DFT results

LiAgGa2Se4 (I-42m); DFT-PBEsol; formation energy: -0.6 eV per atom
SrBaBr$_2$I$_2$ (#74); DFT-PBEsol (remark: doubtful: the cell and its end members may not have kept one structure); energy of mixing from BaBrI and SrBrI in the P4/nmm structure: 4.788 meV/atom
ZnMnSi (#139); optB86b-vdW; formation energy: -0.1 eV per atom
In$_4$AgNi (#123); AM05; formation energy: -0.1 eV per atom